We ran DFT-LDA on an As-for-Se substitution in a sheet of HgTeSe₂ (1 of 24 replaced) and found that its ionization potential is 5.5 eV.